Calculated properties

With rev-vdW-DF2, we obtain for Si3H8* dissociating to SiH3SiH2SiH2* + H* on Co/Si-terminated CoSi(100) at 3.2 Me-amd/nm² (1.56 nm² cell, Me-amd: N,N'-dimethylacetamidinate) (remark: this method missed its lab check on clean surfaces' barriers; it may split as it lands; the layer has a lower arrangement that the search missed) an activation barrier from the adsorbed reactant of 0.50 eV.
Calculations on an O atom (neighbours Zn at 1.95 Å (which has 4 O), In at 2.10 Å (5 O), In at 2.16 Å (6 O), In at 2.28 Å (6 O)) in amorphous indium zinc oxide with an atomic In:Zn ratio of 2:1 (defect-free, quenched sample 3) with LAK ΔSCF on r2SCAN geometries (remark: not checked against measurements; a learned potential made the glass) yield a core-level O 1s binding-energy shift (relative to its element's mean in the defect-free film) of 0.33 eV.
With PBEsol ΔSCF on r2SCAN+rVV10 geometries, we obtain for a C atom (in C6H17HfN2O; bonded to 3 H and C; one of 2 alike) of the adsorbed product of the step O-Hf(NEtMe)3* + H2O → O-Hf(NEtMe)2(OH)* + HNEtMe (earlier: Hf(NEtMe)4 binds at O-H and loses NEtMe as HNEtMe) on amorphous HfO2 surface with OH at an areal density of 6.7 nm⁻² (coverage 0.84 per nm²) (remark: its lab check passed, but had no case like this; one small patch, and a learned potential made the glass; the product may have lower forms) a core-level C 1s binding energy (from the vacuum level of the adsorbate-free surface, calibrated to one measured line) of 289.13 eV.
With HSE06, we obtain for O_i point defect near the interface of a-Al2O3 on a-SiO2 (2.6 Å into the amorphous Al2O3 from interface 1, bonded to 1 Al + 1 Si at charge +1, bonded to 1 Al + 1 Si at charge -2) (remark: one site in one model; shallow levels aren't counted; includes a wider rearrangement of the stack; the defect moves or rebonds away from this site; its depth differs with its charge) a stable charge with the Fermi level at the VBM of amorphous Al2O3 of 1 e and a stable charge with the Fermi level at the CBM of amorphous Al2O3 of -2 e.
Calculations on CH3N* → CH3* + N* on the Al-terminated NiAl(100) surface with rev-vdW-DF2 (remark: this method missed its lab check) yield an activation barrier from the adsorbed reactant of 1.68 eV.
With HSE06 on r2SCAN geometries, we obtain for an O atom (bonded to 3 In; 2.68 Å from the defect) at an O vacancy holding one H (charge +1; as H on metal; the missing O was bonded to 4 In; nearest metals In at 2.3 Å, In at 2.4 Å, In at 2.5 Å, In at 2.6 Å and In at 3.5 Å) in In2O3 in the amorphous state (remark: such values missed their lab check; a learned potential made the glass) a quadrupole coupling C_Q of ¹⁷O of 4.58 MHz.
With PW6B95-D3(BJ)//ωB97X-D3(BJ), we obtain for the gas-phase proton-transfer reaction Sn(CH3)4 + HI → Sn(CH3)3I + CH4 a reaction enthalpy at 298 K of -151.6 kJ/mol.
With HSE06, we obtain for a Mo dopant on a Si site in zircon-type ZrSiO4 (with the pure elements as reservoirs) (remark: a hybrid suits this metal reservoir poorly; not checked against measurements) a formation energy with Fermi level in mid gap of 5.08 eV, a most stable charge with Fermi level in mid gap of 1 e, a formation energy with Fermi level at valence band top (charge +2) of -1.02 eV, a formation energy with Fermi level at valence band top (charge +1) of 1.85 eV, a formation energy with Fermi level at valence band top (charge 0) of 5.50 eV and a formation energy with Fermi level at valence band top (charge -1) of 10.50 eV.
Calculations on CH3F* → CH3* + F* on Al/Cu-terminated θ-CuAl2(101) with r2SCAN+rVV10//rev-vdW-DF2 (remark: not checked against measurements) yield a reaction energy (each species adsorbed separately) of -2.50 eV.
With r2SCAN+rVV10, we obtain for barium-doped tetragonal ZrO2 (space group P42/nmc) with Ba on 6.25% of its cation sites and compensating vacancies on 3.12% of its O sites (clamped to the polar phase's (001) plane at 0% biaxial strain, in its own lowest orientation, one quasi-random Zr30Ba2O62 cell) (remark: the tetragonal cell is distorted, and is tetragonal only on average) a mean Bader charge of Zr of 2.69 e.
With r2SCAN+rVV10, we obtain for an orthorhombic (Pca2_1) Hf0.5Zr0.5O2(001) ferroelectric capacitor with Mo(110) electrodes at zero bias (8 cation planes thick, ordered alloy, bcc Mo strained to fit the film, abrupt single-domain model, polarization counted from cubic fluorite, with Ta in place of all the outermost cations and 1/2 O added for each outermost cation at its top interface, polarized toward the top interface) (remark: not checked against measurements) a shift of the top interface's electron barrier from the stoichiometric interface's of -0.14 eV.
With r2SCAN with semicore states, we obtain for an In atom (bonded to 5 O at 2.09 to 2.35 Å) in amorphous indium gallium zinc oxide with an atomic ratio of In:Ga:Zn = 10:1:1 (defect-free, quenched sample 5) (remark: such values missed their lab check, which had only other elements; a learned potential made the glass) a quadrupole coupling C_Q of ¹¹⁵In of -277 MHz.
With r2SCAN+rVV10, we obtain for cubic zinc-blende Zn0.67Mg0.33O with Al substituted on 8.33% of the cation sites and 4.17% of the cation sites left vacant for charge compensation (stress-free, one quasi-random Zn26Mg16Al4O48 cell) (remark: not checked against measurements) an energy relative to the wurtzite phase of 36.6 meV per formula unit.
With r2SCAN with semicore states, we obtain for an O atom (bonded to 1 In, 1 Ga and 1 Zn at 1.82 to 2.11 Å) in amorphous In-Ga-Zn oxide (In:Ga:Zn = 3:1:1) (defect-free, quenched sample 7) (remark: such values missed their lab check; a learned potential made the glass) a quadrupole coupling C_Q of ¹⁷O of 5.17 MHz.
Calculations on Ge(100)-(2×1), with one H on each dimer atom, after adsorbing 0.8 HCl per nm² (1.28 nm² cell) with HSE06//r2SCAN+rVV10 (remark: a rebuilt layer, which a real surface needn't reach; r2SCAN+rVV10 missed its lab check on level shifts) yield a shift of the vacuum level from the unmodified surface (against the potential deep in the slab) of 0.32 eV.
With PBE0-D3(BJ)//ωB97X-D3(BJ), we obtain for an intermediate of the gas-phase ligand exchange PtH(CH3)2Cp + AlH3 → PtH2(CH3)Cp + AlH2(CH3) (singlet, with both the old and the new bonds) (remark: not checked against measurements) an enthalpy at 298 K relative to the separated reactants of -39.4 kJ/mol.
With r2SCAN+rVV10, we obtain for GaN:Be,Sn (8.33 and 8.33 cat%, respectively), layered hexagonal structure with the layers fixed flat (stress-free, one quasi-random Ga40Be4Sn4N48 cell) (remark: not checked against measurements) a lattice constant a of 3.285 Å and a lattice constant c of 4.801 Å.
With HSE06 ΔSCF on r2SCAN+rVV10 geometries, we obtain for an Al atom (in C4H10Al; bonded to 2 C, and to 2 F of the surface) of reacted AlEt3 (split into C4H10AlF (with F from the slab, on F) and C2H5 (on Si)) on β-Si3N4(0001) surface with 6.0 F and 6.0 NH per nm² (coverage 0.67 per nm²) (remark: its lab check passed, but had no case like this; its calibration, in a metal, may not carry over; other products may be lower) a core-level Al 2p3/2 binding energy (from the vacuum level of the adsorbate-free surface, calibrated to one measured line) of 78.87 eV.
With PBE0-D3(BJ) on a saddle from the learned potential OrbMol-v2, we obtain for the gas-phase oxidative addition Ru(cod)(CO)2 + HCl → RuH(cod)Cl(CO)2 (cod: 1,5-cyclooctadiene) (remark: not checked against measurements; DFT didn't confirm this saddle) a transition-state electronic energy relative to the separated reactants (singlet path, step 2 of 2) of -24.5 kJ/mol.
Calculations on the loss of one H atom from adsorbed CH3CH(CH3)OH to the Rh(111) surface, leaving CH3C(CH3)OH* and H*, at a fluorine precoverage of 9.9 atoms per nm² (1.01 nm² cell) with harmonic transition-state theory on r2SCAN+rVV10//rev-vdW-DF2 (remark: the same calculation in rev-vdW-DF2 missed its lab check on clean surfaces' barriers; the barrier may be too high, as the path starts above the reactants' lowest state; any barrier to entering the layer is left out; only an estimate, as no saddle converged; the slab's lower magnetic state isn't used; may be too fast, as any rise to the separated fragments isn't counted) yield a log10 of the reaction probability per collision from the gas (300 °C, if the layer doesn't block it) of 0.0.
With HSE06 on r2SCAN+rVV10 geometries, we obtain for an SnS-type monolayer of Pb2STe (Pb and S above, Pb and Te below) (relaxed from a polar start) (remark: not checked against measurements; another form is lower than the polar one) an in-plane 2D polarization of 179 pC/m, an electrostatic potential step (vacuum above minus below) of 0.265 V and an effective charge of a metal atom over its polar displacement of 4.0 e.
With optB86b-vdW on r2SCAN geometries, we obtain for Sb at an interstitial site in C1 N1 Ti2 (I4_1/amd, #141) (an ordered alloy) (remark: not checked against measurements; it pushes an atom of N off its site) a solution energy (against bulk Sb) of 11.66 eV.
With LAK on r2SCAN geometries, we obtain for an O atom (bonded to 1 In, 2 Ga and 1 Zn; 2.64 Å from the defect) at an O vacancy with one H 3.4 Å away (charge -1; as H on metal; the missing O was bonded to 2 Ga and 2 Zn; the metals nearest to the vacant site are Zn at 1.3 Å, Zn at 1.6 Å, Ga at 2.3 Å, In at 2.8 Å and Ga at 3.2 Å) in amorphous InGaZnO4 (cooled at 3 K/ps) (remark: such values missed their lab check; a learned potential made the glass; it may ionize in a larger cell; metals trap two of the electrons, and in HSE06 such forms are almost never as stable as charge +1) a quadrupole coupling C_Q of ¹⁷O of 3.36 MHz.
With HSE06, we obtain for Co on B's site in BN (F-43m) (charge -1, spin 3/2, about Td symmetry, nucleus: N with 4 B at 1.54 to 1.57 Å, 3.98 Å from the atom with the most spin, mean of 12 alike) a net p spin on the atom (in its PAW sphere) of 0.004 electrons.
Calculations on Al on Y's site next to N on O's site in cubic Y2O3 (Ia-3) (charge +2, spin 1/2, on the Y site with 6 O at a mean 2.28 Å, about C1 symmetry, nucleus: Al with 3 O at 1.78 to 1.81 Å and 1 N at 1.92 Å, part of the defect, 1.92 Å from the atom with the most spin) with PBEsol on HSE06 geometries (remark: the sign means little, as η is near 1) yield a quadrupole coupling eQVzz/h of ²⁷Al of -5.84 MHz.
With r2SCAN-D4//ωB97X-D3(BJ), we obtain for the gas-phase ligand exchange Co(Me-amd)2 + AlCl3 → Co(Me-amd)Cl + Al(Me-amd)Cl2 (Me-amd: N,N'-dimethylacetamidinate) (remark: not checked against measurements) a reaction enthalpy at 298 K of -107.3 kJ/mol.
Calculations on an O atom (bonded to 2 Ga and 1 Zn; to 2 Ga and 2 Zn without the defect; 3.46 Å from the defect) at an O vacancy with one H 3.3 Å away (charge -1; as H on metal; the missing O was bonded to 2 Ga and 1 Zn; the metals nearest to the vacant site are In at 1.5 Å, Ga at 1.8 Å, Zn at 2.1 Å, In at 3.2 Å and Ga at 3.3 Å) in amorphous indium gallium zinc oxide with an atomic ratio of In:Ga:Zn = 1:2:1 with r2SCAN (remark: not checked against measurements; a learned potential made the glass; metals trap two of the electrons, and in HSE06 such forms are almost never as stable as charge +1; without the cell's charged background, about 0.2 eV higher per unit of positive charge; with the core hole its sign may differ) yield an initial-state O 1s binding-energy shift (relative to its element's mean in the defect-free film) of -0.08 eV and an initial-state O 1s binding-energy shift (relative to the same atom without the defect) of -0.24 eV.
Calculations on one Cl atom replacing one O atom in amorphous Ga-Zn oxide (Ga:Zn atomic ratio 1:5) (at an O site originally bonded to Zn at 1.90 Å, Zn at 1.95 Å, Zn at 1.99 Å, Zn at 2.06 Å) with r2SCAN (remark: a learned potential made the glass; not checked against measurements; one site in one model) yield a Fermi level, counted upwards from the conduction band minimum, at which the ion takes two electrons and parts into a neutral O vacancy and a distant ion (charge +1) of 0.60 eV.
Calculations on Bi diffusion by exchange with a vacancy in dinickel silicide (Pnma, #62) (starting from Bi on Ni's site and a vacancy of Ni, whose lowest pair has Bi moved to Si's site, axes b < a < c) with r2SCAN yield a Bader charge of Bi (in the lowest state) of 0.35 e, a magnetic moment of Bi (in the lowest state) of 0 μB, a relaxation volume (in the lowest state) of 11.3 Å³, a shortest Bi-Ni distance (in the lowest state) of 2.47 Å and a shortest Bi-Si distance (in the lowest state) of 2.97 Å.
Calculations on a B–Zr defect pair (B_Si–Zr_Si) in α-quartz silicon dioxide (charge 0, spin 1/2, about C1 symmetry, nucleus: Si with 4 O at 1.60 to 1.64 Å, 3.01 Å from the atom with the most spin) with PBEsol on HSE06 geometries yield a net spin on the atom (in its Voronoi cell) of 0.002 electrons.
With r2SCAN, we obtain for a Ga atom (bonded to 5 O; 3.49 Å from the defect) at interstitial H (charge -1; as H on metal; nearest metals Ga at 1.6 Å, Zn at 2.1 Å, Ga at 2.9 Å, Zn at 3.0 Å and Zn at 3.3 Å) in amorphous gallium zinc oxide with an atomic Ga:Zn ratio of 1:1 (remark: such values missed their lab check; a learned potential made the glass; usually not the lowest form at this charge) a quadrupole coupling C_Q of ⁷¹Ga of 19.7 MHz and a field-gradient asymmetry η of 0.21.
With rev-vdW-DF2, we obtain for an ordered monolayer of the phosphonic acid C6H7O3P (R-PO(OH)2 → RPO3H* + ½ H2, R = phenyl) on bare WC(0001), ending in W (4.55 molecules per nm², 2 per cell) a mean number of bonds to the surface of 3 per molecule and a mean bond length from the molecule's O to the surface's W of 2.24 Å.